{"formula": "half-Heusler YNiBi", "xc": "DFT-HSE06", "theoretical direct band gap [eV]": 1.24}
{"formula": "CaIn2O2Cl4", "sg": "C2/m", "xc": "vdW-DF-cx", "theoretical direct band gap [eV]": 3.25}
{"formula": "lithium hexafluorozirconate (Li2ZrF6)", "sg": "P-31m", "xc": "DFT-HSE06", "theoretical direct band gap [eV]": 9.13}
{"formula": "titanium nitride fluoride (TiNF)", "sg": "I4_1md", "xc": "DFT-HSE06", "theoretical direct band gap [eV]": 3.33}
{"formula": "Zn3S2F2", "sg": "Cm", "xc": "DFT-HSE06", "theoretical direct band gap [eV]": 3.47}
{"formula": "YMgI5", "sg": "I4/m", "xc": "DFT-HSE06", "theoretical direct band gap [eV]": 3.53}
{"formula": "Na2SnSe2", "sg": "Pnma", "xc": "DFT-r2SCAN", "theoretical direct band gap [eV]": 1.78}
{"formula": "kyawthuite (BiSbO4)", "sg": "C2/c", "xc": "DFT-HSE06", "theoretical direct band gap [eV]": 4.30}
{"formula": "Hf2N2Po", "sg": "P2_1/m", "xc": "r2SCAN+rVV10", "theoretical direct band gap [eV]": 1.21}
{"formula": "LiSbTeO6", "sg": "R3", "xc": "DFT-HSE06", "theoretical direct band gap [eV]": 2.96}
{"formula": "TiTa2O7", "sg": "I-4m2", "xc": "DFT-HSE06", "theoretical direct band gap [eV]": 3.93}
{"formula": "HfNF", "sg": "Pmmn", "xc": "DFT-HSE06", "theoretical direct band gap [eV]": 3.46}